Q: What does r2SCAN meta-GGA give for Cu migration by the vacancy mechanism in TiSi [Pnma] (on Ti's site, paired with a vacancy of Ti, axes b < c < a)?
A: The Bader charge of Cu in the lowest-energy configuration is 0.08 e, the m_Cu, lowest-energy state is 0 μB, the ΔV$_{rel}$ (ground state) is -3.1 Å³, the shortest Cu-Si distance in the lowest-energy state is 2.43 Å and the shortest Cu-Ti distance in the lowest-energy state is 3.13 Å.